DFT results

r2SCAN predicts that an orthorhombic LiC(1 0 0) slab (space group Immm) (t_film = 5.4 Å) has an electron affinity χ of 2.40 eV.
rVV10 predicts that triclinic MnTiSe3 (space group P1) has an electronic density of states near the Fermi level (within about 0.4 eV) of 0.610 states/eV per atom and a largest local spin magnetic moment μ_spin of 3.570 Bohr magnetons.
PBE+D3(BJ) gives Sb at the Sn position in trigonal TiSnS3Se (space group P3m1) (1/4 substitution) a length of lattice vector a of 3.563 Å, a lattice parameter c of 11.55 Å, a mean distance between the dopant and its 6 nearest neighbours of 2.591 Å and a change in cell volume per atom of 0.339 %.
PBEsol gives Cu at the Ni position (next to 6 Al and 7 Ni) in orthorhombic Ni5Al3 (space group Cmmm) (10% Cu doping, -2% biaxial strain in the (001) plane ({110} in the parent tetragonal cell)) a length of lattice vector a of 6.449 Å, a b lattice parameter of 7.241 Å, a lattice parameter c of 3.821 Å, a mean distance between the dopant and its 13 nearest neighbours of 2.561 Å and a change in cell volume per atom of 0.691 %.
HSE03 predicts that a chalcopyrite ZnSiAs2(1 1 0) slab (t_film = 7.9 Å) has a calculated minimum direct energy gap of 1.293 eV. Experiment gives bulk ZnSiAs2 (I-42d) a smallest direct gap of 2.13 eV (300 K, A transition, electroreflectance).
LDA gives an isolated sheet of monoclinic In3GaSe4 (space group Cm) (2-layer) (remark: doubtful) an ionisation energy of 5.52 eV.
PBE predicts that an isolated sheet of CoICl (remark: doubtful) has an alloy formation energy referenced to the corresponding CoCl2 and CoI2 sheets of 36.39 meV per atom.
vdW-DF-cx gives vacancy-ordered double perovskite Cs2SnBr6 (space group Fm-3m) (remark: doubtful: it includes the strain energy of another functional's geometry) an E_f of -1.70 eV/atom.